First-principles data

compound & space group & system & experiment & theory & remark & result \\
\hline
Na$_{3}$WN$_{3}$ (sodium tungsten nitride) & Cc, monoclinic & (010) in-plane biaxial strain of +0.5% & - & DFT (r2SCAN) & - & theoretical smallest direct gap 2.037 eV \\
Si & I4/mmm, tetragonal & initial structure: I4/mmm & Si (Fd-3m): band gap = 1.1 eV (bulk) & DFT-PBE & - & theoretical band gap 0.00 eV \\
Li$_{2}$MnF$_{6}$ (lithium manganese fluoride) & Cmmm, orthorhombic & - & - & DFT (r2SCAN) & doubtful: it includes the strain energy of another functional's geometry & energy relative to the P42/mnm order 111.6 meV/atom \\
Mo-Ag compound MoAg & R-3m, rhombohedral & - & - & MACE-MPA-0 (machine-learned potential) & - & shear modulus (Hill average) 25.15 GPa; Young's modulus (Hill average) 71.45 GPa; elastic constant C11 218.0 GPa; elastic constant C12 175.6 GPa; elastic constant C13 82.83 GPa; elastic constant C33 237.0 GPa \\
B4 MgO & - & - & MgO (Fm-3m): band gap = 7.8 eV (direct) & GW (G0W0 from PBE) & - & theoretical smallest direct gap 5.533 eV \\
ordered In$_{0.75}$Ga$_{0.25}$P & P-43m, cubic & - & - & PBEsol+D3(BJ) & - & Poisson's ratio (Hill average) 0.292; Vickers hardness (empirical estimate) 5.378 GPa; longitudinal speed of sound in a polycrystal 5.078 km/s; transverse speed of sound in a polycrystal 2.754 km/s; elastic Debye temperature 318.1 K \\
Pd-Au-Sn compound PdAuSn$_{8}$ & C222, orthorhombic & +1.6% uniaxial strain parallel to [010] & - & MACE-MPA-0 (machine-learned potential) & - & volume 25.5 Å³/atom \\
Na2La2Zr3O10 & I4/mmm & on the lattice of Na2La2Ti3O10 & - & r2SCAN+D3(BJ) & - & electron effective mass 0.57 m_e \\
spinel Co$_{3}$O$_{4}$ & - & - & - & HSEsol & - & magnetic moment 0.00 μB/atom \\
W$_{2}$MoReTe$_{8}$ (tungsten molybdenum rhenium telluride) & Pm, monoclinic & +1.6% uniaxial strain parallel to [100] & - & DFT-PBE & - & density of states within about 0.4 eV of the Fermi level 0.367 states/eV per atom \\
La-Cd compound LaCd$_{4}$ & I4/mmm, tetragonal & shear strain of +5.4% between the [100] and [001] directions & - & DFT (r2SCAN) & - & mean distance to the nearest neighbour 2.915 Å; shortest distance from Cd to its first shell of neighbours 2.737 Å; longest distance from Cd to its first shell of neighbours 3.292 Å \\
ordered InP$_{0.4}$As$_{0.6}$ & Imm2, orthorhombic & biaxially strained by +2% in the (010) plane, cell otherwise fixed & - & DFT-PBE & - & mean distance to the nearest neighbour 2.649 Å; shortest distance from In to its first shell of neighbours 2.616 Å; longest distance from In to its first shell of neighbours 2.705 Å \\
ordered Hf$_{0.25}$Ti$_{0.75}$Si & Pm, monoclinic & - & - & MS2 & - & theoretical band gap 0.00 eV \\
Ba$_{3}$Mn$_{2}$O$_{8}$ (barium manganese oxide) & R-3m, rhombohedral & - & - & RPBE & - & largest spin moment on one atom 1.585 μB \\
CaPbHf$_{2}$O$_{6}$ (calcium lead hafnium oxide) & Amm2, orthorhombic & - & - & MACE-MPA-0 (machine-learned potential) & - & volume 13.9 Å³/atom \\
Ga$_{4}$PAsSb$_{2}$ & Pm, monoclinic & - & - & DFT-PBE & - & shortest distance from P to its first shell of neighbours 2.395 Å; longest distance from P to its first shell of neighbours 2.471 Å \\
BaPbRu$_{2}$O$_{6}$ (barium lead ruthenium oxide) & Imm2, orthorhombic & - & - & DFT-PBE & - & volume 13.0 Å³/atom \\
tistarite (Ti$_{2}$O$_{3}$) & - & (10-10) in-plane biaxial strain of -1% & - & DFT-PBE & - & energy relative to the unstrained cell 2.242 meV/atom; mean in-plane stress, positive in tension -3.329 GPa \\
GeSSe & - & 2D sheet, using the SnSSe cell parameters & - & HSE06@PBE & doubtful & electron affinity 5.69 eV \\
GaAlO$_{3}$ (gallium aluminum oxide) & Cm, monoclinic & under 6 GPa pressure & - & PBEsol+D3(BJ) & doubtful & hole mass (harmonic mean over directions) 3.304 m_e \\
Sn$_{7}$C (tin carbide) & P-43m, cubic & (001) in-plane biaxial strain of -3% & - & GFN1-xTB (tight binding) & - & energy relative to the unstrained cell -2.339 meV/atom; mean in-plane stress, positive in tension 0.347 GPa \\
L10 GaMn & P4/mmm, tetragonal & (100)-layered antiferromagnetic order & - & DFT-PBEsol & - & magnetic moment 0.00 μB/atom \\
Hg$_{2}$Pb$_{2}$Se$_{3}$Te & Pm, monoclinic & - & - & DFT-PBEsol & doubtful & electron effective mass 0.19 m_e \\
ordered Sn$_{0.3}$Ge$_{0.4}$Si$_{0.3}$ & Cm, monoclinic & (001) in-plane biaxial strain of -1% & - & MACE-MPA-0 (machine-learned potential) & - & energy relative to the unstrained cell 1.370 meV/atom; mean in-plane stress, positive in tension -0.867 GPa \\
ordered Ga$_{0.5}$Al$_{0.5}$P & R3m, rhombohedral & R3m atomic arrangement with 50% mixed pairs & - & GFN1-xTB (tight binding) & - & energy relative to the R3m order with 25% unlike pairs -16.80 meV/atom \\
LiAg$_{3}$Ir$_{2}$O$_{6}$ (lithium silver iridium oxide) & C2/m, monoclinic & -3% uniaxial strain parallel to [010] & - & hybrid DFT (HSE06) & - & magnetic moment 0.17 μB/atom \\
Ge2SSe & P21/m & -2.4% uniaxial strain along [100], other dimensions held & - & DFT-PBE & - & electron effective mass 0.23 m_e \\
TiLaO$_{2}$S & P4/mmm, tetragonal & - & - & DFT (LDA) & - & density of states within about 0.2 eV of the Fermi level 0.400 states/eV per atom \\
InBAs2 & P3m1 & - & - & PET-OMat-S (machine-learned potential) & - & formation energy 0.26 eV/atom \\
ordered Ga$_{0.5}$Al$_{0.5}$As & Pmn2$_{1}$, orthorhombic & - & - & GFN1-xTB (tight binding) & - & volume 22.8 Å³/atom \\
Ag2IBr & P4/nmm & - & - & PBE+D3 & - & volume 26.3 Å³/atom \\
CaPbF4 & R-3m & -2% biaxial strain in the (0001) plane & - & DFT-PBEsol & - & lattice constant a 3.931 Å; lattice constant c 20.07 Å; density 5.999 g/cm³; mean distance to the nearest neighbour 2.383 Å; shortest distance from Ca to its first shell of neighbours 2.346 Å; longest distance from Ca to its first shell of neighbours 2.390 Å \\